HSEsol predicts that Ba2Ta15O32 [R-3, No. 148] has a density of states N(E) averaged over approximately E_F ± 0.4 eV of 0.123 states/eV per atom.